First-principles data

| compound | symmetry | system | functional | remark | result |
|---|---|---|---|---|---|
| InScZnO4 | #160 | - | HSEsol | - | computed smallest direct gap 3.438 eV |
| In4C2Ge | #160 | - | rev-vdW-DF2 | - | volume per atom 20.7 Å3/atom |
| hexagonal GaInO3 | #194 | - | r²SCAN | without LO-TO splitting | maximum zone-center phonon frequency (no LO-TO splitting) 674 cm^-1 |
| CrMoN2 | P-3m1 | - | MACE-MPA-0 (machine-learned potential) | - | minimum optical phonon frequency ω_min at the Γ point (imaginary modes negative) 171.1 cm^-1 |
| SnGe2SiO8 | #71 | - | PBE | doubtful: it includes the strain energy of another functional's geometry | enthalpy of formation -1.77 eV per atom |
| Cd3Mg2S4Se | #160 | - | PET-OMat-S (machine-learned potential) | - | VRH shear modulus G 17.73 GPa; VRH-averaged elastic modulus E 47.74 GPa; C11 80.50 GPa; C12 40.02 GPa; C13 34.51 GPa; C33 87.07 GPa |
| rock-salt neodymium monosulfide | - | +2.4% uniaxial strain along [001] | HSE06 | - | maximum local spin moment 3.047 μ_B |
| ReFePdNi5 | #123 | - | MACE-MPA-0 (machine-learned potential) | - | B0 204 GPa |